Simulation summary

crystal; symmetry; theory; result
Rb3GaBi2; Ibam; r2SCAN+rVV10; "Rb 4p PDOS per atom integrated over occupied states 6.0; centre of gravity of the occupied Rb 4p states with respect to the top of the valence band -12.29 eV; Ga 4s PDOS per atom integrated over occupied states 1.2; centre of gravity of the occupied Ga 4s states with respect to the top of the valence band -5.68 eV; Ga 4p PDOS per atom integrated over occupied states 2.0; Bi 6s PDOS per atom integrated over occupied states 1.7"
Ca8RhSn2; C2/m; r²SCAN; "Rh 4d PDOS per atom integrated over occupied states 9.0; Rh 4d-band center vs. EF (occupied states) -1.74 eV; Sn 5s PDOS per atom integrated over occupied states 1.7; Sn 5s-band center vs. EF (occupied states) -7.21 eV; Sn 5p PDOS per atom integrated over occupied states 4.5; Sn 5p-band center vs. EF (occupied states) -1.77 eV"